crystal	space group	case	method	remark	surface energy [J/m2]
CsAuSe3(001) slab	C2/c, No. 15	7.1 Å film	BLYP	doubtful: it includes the strain energy of another functional's geometry	0.06